Computed values

Compound & Case & Functional & Remark & (+4/+2) charge transition level above the VBM of 4H-SiC [eV] & (+3/+2) charge transition level above the VBM of 4H-SiC [eV] \\
\hline
O vacancy with added 2 H near the interface of SiO2 on the polar faces of 4H-SiC & 0.9 Å deep in amorphous SiO$_{2}$ measured from interface 1, SiO$_{2}$ on the (0001) Si face of 4H-SiC & HISS & one site in one model; one charge is only metastable; the passivant doesn't stay bonded at the defect; the same calculation in HSE06 missed its lab check & -0.20 & -1.03 \\